crystal	symmetry	case	functional	result
BaPdIn	C2/m	-	DFT (PBEsol)	volume per atom 27.8 Å³/atom
MgZn3Sn2O8	C2/m	V(O)^{0} center (next to 1 Mg, 2 Sn and 1 Zn), supercell size: 28 atoms	HSE06 hybrid DFT	calculated widest DOS gap near the Fermi level E_F 1.976 eV; calculated E_LUMO − E_HOMO 1.976 eV